Simulation summary

Task: estimate the r²SCAN+rVV10 result for Pm-3m SrZrO3(110) on P2/c MgWO4(110).
Answer: work of separation 1.36 J/m², shortest distance across 1.89 Å and interface dipole -0.347 eV

Task: estimate the r²SCAN+rVV10 result for cubic GaP(110) grown on orthorhombic Sb2S3(100).
Answer: work of separation 0.354 J/m², shortest distance across 2.47 Å and interface dipole 0.733 eV